DFT results

gas-phase electron-impact dissociative ionization e + ZrF4(AsH3) → ZrF4⁺ + AsH3 + 2e by B2GP-PLYP-D3(BJ)//ωB97X-D3(BJ) (remark: not checked against measurements) => 0 K thermochemical limit for the reaction 14.43 eV
gas-phase dissociative ionization e⁻ + SiMe2Cl → SiMeCl + CH3⁺ + 2 e⁻ by PBE0-D3(BJ)//ωB97X-D3(BJ) (remark: not checked against measurements) => 0 K thermochemical limit for the reaction 12.53 eV
gas-phase dissociative electron attachment e⁻ + CoCp(CO)(PH3) → CoCp(CO)⁻ + PH3 by PBE0-D3(BJ)//ωB97X-D3(BJ) (remark: not checked against measurements; the double hybrid and the other functionals disagree) => 0 K thermochemical limit for the reaction 0.01 eV
gas-phase dissociative ionization e⁻ + Ga(CH2SiMe3)Cl2 → Ga(CH2SiMe3)Cl + Cl⁺ + 2 e⁻ by ωB97M-V//ωB97X-D3(BJ) (remark: not checked against measurements) => 0 K thermochemical limit for the reaction 17.36 eV
gas-phase dissociative ionization e⁻ + Cu(nacnac)(CO) → Cu(CO)⁺ + nacnac + 2 e⁻, nacnac: N,N'-dimethyl-2,4-pentanediiminato by ωB97M-V//ωB97X-D3(BJ) (remark: not checked against measurements) => 0 K thermochemical limit for the reaction 10.83 eV
the gas-phase dissociative electron attachment e⁻ + SnMe3(SiMe3) → SnMe3 + SiMe3⁻ by B2GP-PLYP-D3(BJ)//ωB97X-D3(BJ) (remark: not checked against measurements) => 0 K thermochemical limit for the reaction 2.21 eV
gas-phase dipolar dissociation e⁻ + GeCl2(CO) → GeCl2⁻ + CO⁺ + e⁻ by PBE0-D3(BJ)//ωB97X-D3(BJ) (remark: not checked against measurements) => 0 K thermochemical limit for the reaction 12.66 eV
gas-phase dissociative ionization e⁻ + ZnMe2(thf) → ZnMe(thf) + CH3⁺ + 2 e⁻, thf: tetrahydrofuran by PBE0-D3(BJ)//ωB97X-D3(BJ) (remark: not checked against measurements) => 0 K thermochemical limit for the reaction 13.08 eV
gas-phase ion-pair formation e⁻ + GeEt → Ge⁻ + C2H5⁺ + e⁻ by CCSD(T)//ωB97X-D3(BJ) (remark: not checked against measurements) => 0 K thermochemical limit for the reaction 9.23 eV
the gas-phase ion-pair formation e⁻ + CuO2 → CuO⁺ + O⁻ + e⁻ by ωB97M-V//ωB97X-D3(BJ) (remark: not checked against measurements; the double hybrid and the other functionals disagree; a ground state's spin is unsure) => 0 K thermochemical limit for the reaction 10.34 eV
gas-phase dissociative ionization e⁻ + SiMe2(SiH3) → SiMe(SiH3) + CH3⁺ + 2 e⁻ by PBE0-D3(BJ)//ωB97X-D3(BJ) (remark: not checked against measurements) => 0 K thermochemical limit for the reaction 12.98 eV
gas-phase dissociative electron attachment e⁻ + Hf(MeCp)Me(OMe) → HfMe(OMe)⁻ + MeCp by B2GP-PLYP-D3(BJ)//ωB97X-D3(BJ) (remark: not checked against measurements) => 0 K thermochemical limit for the reaction 4.26 eV
gas-phase ion-pair formation e⁻ + Se2 → Se⁺ + Se⁻ + e⁻, parent molecule: diselenium by PBE0-D3(BJ)//ωB97X-D3(BJ) (remark: not checked against measurements) => 0 K thermochemical limit for the reaction 11.24 eV
gas-phase dissociative ionization e⁻ + C6H5Br → C6H4Br⁺ (SMILES Brc1[c]cccc1) + H + 2 e⁻, parent molecule: bromobenzene by r²SCAN-D4//ωB97X-D3(BJ) => 0 K thermochemical limit for the reaction 13.21 eV
gas-phase dissociative ionization e⁻ + TaCl3(OtBu) → TaCl2(OtBu)⁺ + Cl + 2 e⁻ by ωB97M-V//ωB97X-D3(BJ) (remark: not checked against measurements) => 0 K thermochemical limit for the reaction 10.98 eV
O⁻ formation from gaseous SbOF by electron-induced ion-pair dissociation, leaving SbF⁺ by PBE0-D3(BJ)//ωB97X-D3(BJ) (remark: not checked against measurements) => 0 K thermochemical limit for the reaction 11.80 eV